Simulation summary

Formula, Space group, System, Theory, Remark, Result
AgIn, No. 12, -, GGA-PBEsol, without LO-TO splitting, ω_max(Γ) 161 1/cm
HfPtSSe₃, -, "sheet, biaxial in-plane strain ε = +2%", HSE06@PBE, doubtful, conduction band minimum below the vacuum level 4.66 eV